{"compound": "interstitial B at the Σ5 (310)[001] symmetric tilt grain boundary in CsCl-type NiAl", "system": "one B atom per 0.52 nm² of boundary, pulled along its normal at 0 K with the lateral lattice held, 112-site bicrystal 5.7 Å across at its narrowest with boundaries 13 Å apart, strain counted from the clean bicrystal's length, tension positive", "method": "GGA-PBEsol", "remark": "not fully relaxed", "normal stress (at 18.75% strain) [GPa]": 15.2, "normal stress (at 19.5% strain) [GPa]": 14.8, "normal stress (at 21% strain) [GPa]": 15.3}
{"compound": "fcc Cu Σ5 (210)[001] symmetric tilt GB with C on an interstitial site", "system": "one C atom per 0.14 nm² of boundary, pulled along its normal at 0 K with the lateral lattice held, 30-site bicrystal 3.6 Å across at its narrowest with boundaries 12 Å apart, strain counted from the clean bicrystal's length, tension positive", "method": "RPBE", "normal stress (at 0% strain) [GPa]": -1.5, "normal stress (at 3% strain) [GPa]": 3.6, "normal stress (at 6% strain) [GPa]": 7.6, "normal stress (at 9% strain) [GPa]": 10.6, "normal stress (at 12% strain) [GPa]": 12.8, "normal stress (at 12.75% strain) [GPa]": 13.3}
{"compound": "(112̄2)/[11̄00] STGB of close-packed hexagonal Ru", "system": "pulled along its normal at 0 K with the lateral lattice held, 44-site bicrystal 4.7 Å across at its narrowest with boundaries 13 Å apart, 450 eV cutoff, strain counted from the clean bicrystal's length, tension positive", "method": "GGA-PBEsol", "normal stress (at 0% strain) [GPa]": 0.0, "normal stress (at 3% strain) [GPa]": 16.2, "normal stress (at 6% strain) [GPa]": 28.4, "normal stress (at 9% strain) [GPa]": 37.2, "normal stress (at 12% strain) [GPa]": 40.4, "normal stress (at 12.75% strain) [GPa]": 40.5}
{"compound": "fcc Au Σ7 (321)[1̄11] symmetric tilt GB with Pb substituted for Au", "system": "one Pb atom per 0.32 nm² of boundary, pulled along its normal at 0 K with the lateral lattice held, 44-site bicrystal 5.1 Å across at its narrowest with boundaries 12 Å apart, strain counted from the clean bicrystal's length, tension positive", "method": "GGA-PBEsol", "remark": "a rearranged structure's, as it has already given way in part", "normal stress (at 15% strain) [GPa]": 9.8, "normal stress (at 15.75% strain) [GPa]": 8.6, "normal stress (at 16.5% strain) [GPa]": 8.9, "normal stress (at 18% strain) [GPa]": 8.1, "normal stress (at 21% strain) [GPa]": 8.1, "normal stress (at 24% strain) [GPa]": 8.4}